{"compound": "spinel tin nitride", "space_group": "Fd-3m, no. 227", "method": "r2SCAN meta-GGA", "mass per unit volume [g/cm³]": 7.42, "energy above the convex hull of competing phases [meV atom⁻¹]": 89, "cohesive energy (E_coh) [eV atom⁻¹]": 4.05, "experiment": "density 7.42 g/cm³ (γ, spinel)"}